crystal	symmetry	theory	remark	energy of mixing from CdHg4S2Se3 and ZnHg4S2Se3 in the I-4m2 structure [meV/atom]
ZnCdHg8S4Se6	C222	DFT-PBEsol	doubtful: it relaxed to a cell whose proportions differ from the given one's by over 8%	-2.724